Calculated properties

At the DFT-PBE level, PbSi₁₁ (No. 156) shows a V/N of 21.8 A^3/atom.